Calculated properties

trigonal Mg2CdO3 (space group P-3m1, trigonal) | HSE06 hybrid DFT | formation energy from the elements -2.16 eV atom⁻¹
orthorhombic Ba3VO6 (space group Cmc21, orthorhombic) | r2SCAN meta-GGA | formation energy from the elements -2.81 eV atom⁻¹
imiterite (Ag2HgS2) (space group P21/c, monoclinic) | rev-vdW-DF2 | formation energy from the elements -0.10 eV atom⁻¹
kesterite Ag2ZnGeS4 (space group I-4, tetragonal) | r2SCAN+rVV10 | formation energy from the elements -0.47 eV atom⁻¹; vs lab value: Ag2ZnGeS4 (phase not stated): formation enthalpy -449.2 kJ/mol (298 K)
half-Heusler YPdSb | r2SCAN meta-GGA | formation energy from the elements -1.24 eV atom⁻¹
orthorhombic Ba2CaRh (space group Immm, orthorhombic) | r2SCAN+rVV10 | formation energy from the elements -0.20 eV atom⁻¹
Bi2In2Se5 (space group P3m1) | r2SCAN+rVV10 | formation energy from the elements -0.53 eV atom⁻¹
monoclinic Mg5VO6 (space group C2/m, monoclinic) | r2SCAN+U | formation energy from the elements -2.88 eV atom⁻¹
orthorhombic GaSbO4 (gallium antimonate) (space group Cmmm, orthorhombic) | r2SCAN meta-GGA | formation energy from the elements -1.79 eV atom⁻¹
monoclinic Sr2ZnSi (space group P21/m, monoclinic) | r2SCAN meta-GGA | formation energy from the elements -0.40 eV atom⁻¹
triclinic Ga2Si2O7 (space group P-1, triclinic) | HSE06 hybrid DFT | formation energy from the elements -2.45 eV atom⁻¹
cubic NaSr7 (space group Fm-3m, cubic) | r2SCAN meta-GGA | formation energy from the elements 0.03 eV atom⁻¹
Mn5Ni8Sn3 (space group R-3m) | r2SCAN meta-GGA | formation energy from the elements -0.24 eV atom⁻¹
monoclinic YWN3 (space group C2/c, monoclinic) | r2SCAN meta-GGA | formation energy from the elements -1.21 eV atom⁻¹
orthorhombic Rb2Pt(CN)4 (rubidium tetracyanoplatinate) (space group Imma, orthorhombic) | r2SCAN meta-GGA | formation energy from the elements -0.27 eV atom⁻¹
tetragonal Ag2MgGeS4 (space group I-4, tetragonal) | r2SCAN meta-GGA | formation energy from the elements -0.66 eV atom⁻¹
rhombohedral InAlO2 (space group R-3m, rhombohedral) | r2SCAN+rVV10 | formation energy from the elements -2.44 eV atom⁻¹
monoclinic AuIrTe4 (space group P2/m, monoclinic) | r2SCAN+rVV10 | formation energy from the elements -0.24 eV atom⁻¹
hexagonal MnRuAs (space group P-62m, hexagonal) | r2SCAN meta-GGA | formation energy from the elements -0.39 eV atom⁻¹
orthorhombic Ho3CrC3 (space group Cmcm, orthorhombic) | r2SCAN meta-GGA | formation energy from the elements -0.47 eV atom⁻¹
hexagonal Gd2NiAs2 (space group P63/mmc, hexagonal) | DFT (PBEsol) | formation energy from the elements -1.28 eV atom⁻¹
MgZnTeS (space group P3m1) | r2SCAN meta-GGA | formation energy from the elements -1.06 eV atom⁻¹
cubic Cd3ZnSe4 (space group P-43m, cubic) | r2SCAN meta-GGA | formation energy from the elements -0.78 eV atom⁻¹
LuVO3 perovskite | r2SCAN+U | formation energy from the elements -3.25 eV atom⁻¹
AgCo4InSe8 (space group F-43m) | r2SCAN meta-GGA | formation energy from the elements -0.37 eV atom⁻¹
Sn2SeS (space group P21/c) | r2SCAN+rVV10 | formation energy from the elements -0.50 eV atom⁻¹
monoclinic LiGaGe2O6 (space group C2/c, monoclinic) | r2SCAN+U | formation energy from the elements -2.06 eV atom⁻¹
Zr4CN3 (space group R-3m) | r2SCAN meta-GGA | formation energy from the elements -1.73 eV atom⁻¹
monoclinic FeSb3O7 (space group P21, monoclinic) | r2SCAN meta-GGA | formation energy from the elements -1.41 eV atom⁻¹
rhombohedral SrHf(BO3)2 (space group R-3, rhombohedral) | PBE0 | formation energy from the elements -3.09 eV atom⁻¹
Mg4Te3Se (space group P-4m2) | r2SCAN meta-GGA | formation energy from the elements -1.15 eV atom⁻¹
tetragonal ZrGeTe (space group P4/nmm, tetragonal) | rev-vdW-DF2 | formation energy from the elements -0.83 eV atom⁻¹